## polar orthorhombic (Pca21) HfO2 with Ca on 6.25% of the cation sites and compensating vacancies on 3.12% of the O sites, (001) film at -2% biaxial strain, one quasi-random Hf30Ca2O62 cell
r2SCAN+rVV10 results
average QTAIM atomic charge of Ca: 1.57 e
average QTAIM atomic charge of O: -1.36 e